Simulation summary

Mn₂LiN₂ in I4/mmm / DFT (r2SCAN) / largest atomic moment: 3.33 μB / magnetisation: 0.00 T / size of the spin polarisation at Fermi level: 0.0 % / lead of parallel spins over the best other order: -214 meV per magnetic atom
W3Mo3C4 in P-6m2 / DFT (r2SCAN) / volume: 11.7 Å³ per atom
TaNbS4 in P-6m2 / rev-vdW-DF2 / formation energy: -1.13 eV per atom
FeMnO₄ in P312 / DFT (r2SCAN) / net magnetic moment: 0.17 μB per atom